First-principles data

* Mg,Nb-codoped polar orthorhombic Hf0.5Zr0.5O2 (Pca2₁) with 6.25% Mg and 12.5% Nb on the cation sites, fully relaxed, one Hf13Zr13Nb4Mg2O64 SQS, uniform shift-across (SA) switching path through Pbcm, O passing through the cation planes: r2SCAN+rVV10 (remark: this method missed its lab check; real films switch at far lower fields) Ec,int from the path's maximum slope, forward direction 15.1 MV/cm, backward intrinsic coercive field (maximum-slope estimate from the switching path) 16.5 MV/cm
* polar Pca2₁ phase of HfO2 with 6.25 cat.% Y and compensating vacancies on 1.56% of O sites, (111) film with εxx = εyy = +2% in the film plane, one Hf30Y2O63 SQS supercell, homogeneous reversal via space group Pbcm, O atoms traversing the cation planes: r²SCAN (remark: the same calculation in r2SCAN+rVV10 missed its lab check; real films switch at far lower fields) Ec,int from the path's maximum slope, forward direction 20.3 MV/cm, backward intrinsic coercive field (maximum-slope estimate from the switching path) 19.4 MV/cm
* polar orthorhombic (Pca21) Hf0.5Zr0.5O2 with N on 3.12% of the anion sites and compensating vacancies on 1.56% of the O sites, (111) film at +2% biaxial strain, one quasi-random Hf16Zr16O61N2 cell, uniform polarization reversal through the tetragonal structure: r²SCAN (remark: the same calculation in r2SCAN+rVV10 missed its lab check; real films switch at far lower fields) Ec,int from the path's maximum slope, forward direction 8.7 MV/cm, backward intrinsic coercive field (maximum-slope estimate from the switching path) 6.4 MV/cm
* wurtzite Zn0.67Mg0.33O:Li (8.33% of cation sites) with compensating O vacancies (4.17% of O sites), σ = 0, Zn28Mg16Li4O46 SQS (one configuration), homogeneous P reversal, wurtzite → h-BN-like → inverted wurtzite: r²SCAN (remark: the same calculation in r2SCAN+rVV10 missed its lab check; real films switch at far lower fields) Ec,int from the path's maximum slope, forward direction 11.3 MV/cm, backward intrinsic coercive field (maximum-slope estimate from the switching path) 9.5 MV/cm
* polar Pca2₁ phase of ZrO2 with 6.25 cat.% La and compensating vacancies on 1.56% of O sites, film orientation (001), biaxial strain +1%, one Zr30La2O63 SQS, switching path: uniform, via tetragonal: LDA (remark: the same calculation in r2SCAN+rVV10 missed its lab check; the tetragonal structure is distorted; real films switch at far lower fields) Ec,int from the path's maximum slope, forward direction 13.9 MV/cm, backward intrinsic coercive field (maximum-slope estimate from the switching path) 9.0 MV/cm
* Mg-Hf co-doped wurtzite AlN with 8.33% Mg and 8.33% Hf on the cation sites, uniform switching path through layered-hexagonal, (0001) film, ε_biax = +3%, one quasirandom Al40Mg4Hf4N48 cell: r2SCAN+rVV10 (remark: this method missed its lab check; real films switch at far lower fields) Ec,int from the path's maximum slope, forward direction 15.7 MV/cm, backward intrinsic coercive field (maximum-slope estimate from the switching path) 15.6 MV/cm
* Na-Y co-doped wurtzite ZnO with 4.17% Na and 4.17% Y on the cation sites, σ = 0, Zn44Na2Y2O48 SQS (one configuration), homogeneous P reversal, wurtzite → h-BN-like → inverted wurtzite: GGA-PBEsol (remark: the same calculation in r2SCAN+rVV10 missed its lab check; real films switch at far lower fields) Ec,int from the path's maximum slope, forward direction 15.6 MV/cm, backward intrinsic coercive field (maximum-slope estimate from the switching path) 15.4 MV/cm
* polar orthorhombic (Pca21) Hf0.5Zr0.5O2 with Se on 3.12% of the anion sites, fully relaxed, one Hf16Zr16O62Se2 SQS, uniform shift-across (SA) switching path through Pbcm, O passing through the cation planes: LDA (remark: the same calculation in r2SCAN+rVV10 missed its lab check; real films switch at far lower fields) Ec,int from the path's maximum slope, forward direction 12.6 MV/cm, backward intrinsic coercive field (maximum-slope estimate from the switching path) 13.7 MV/cm